Simulation summary

GGA-PBEsol gives the neutral point defect v_Y (site 1 of 2) in CaSi8Y3 (#115) (24-atom cell) an electronic DOS in a window of about ±0.4 eV centered on the Fermi energy of 0.338 states/eV per atom. r²SCAN predicts that Al7P4Sb3 (#146) has a bulk elastic modulus of 73 GPa. GGA-PBEsol predicts that Sc7NiCl12 (R-3) (remark: doubtful: the moment doesn't fit the electron count, so bands are partly filled on this k-mesh) has a max. atomic spin moment m_s of 0.361 Bohr magnetons. r²SCAN+D3(BJ) predicts that the point defect Te_S (site 2 of 4) in NbS8Sn2V (#10) (1 in 16) has a unit-cell parameter a of 6.205 Å, a cell parameter along the b axis of 3.555 Å, a lattice parameter c of 11.88 Å, an average nearest-neighbor distance at the 3-coordinate dopant site of 2.826 Å and a ΔV_atom/V_atom of 3.571 %. HSE predicts that the neutral point defect v_S (site 1 of 3) in BS5Y6 (#12) (36-atom cell) has an electronic DOS in a window of about ±0.4 eV centered on the Fermi energy of 0.282 states/eV per atom. GGA-PBEsol predicts that the (1 0 1) surface of eta-Mn3N2 (#139) (8.2 Å film) (remark: not the ground state; doubtful: the cells may be in different spin or electronic states, so their differences needn't come from the stated change) has a magnetic moment per atom of 0.13 μ_B/atom. r²SCAN predicts that the (1 0 0) surface of Mo2NbW (#71) (6.3 Å film) has a surface energy γ of 3.61 J/m2. r²SCAN+SOC gives Al substituting for Zn in ZrAgZn2 (Fm-3m) (1 in 16) a ΔE_sub of 0.07 eV.